{"compound": "AsCoNi (10-10)", "space_group": "P-62m, no. 189", "system": "thickness t = 10.4 Å", "method": "AM05", "WF [eV]": 4.49}
{"compound": "BaSi2-type strontium digermanide", "system": "neutral vacant Sr site (11-fold site), 24 atoms per supercell", "method": "HSE06 hybrid DFT", "mean radial shift ⟨Δr⟩ of the defect's first neighbours (negative if inward) [Å]": -0.050, "maximum change in position of a host atom [Å]": 0.854}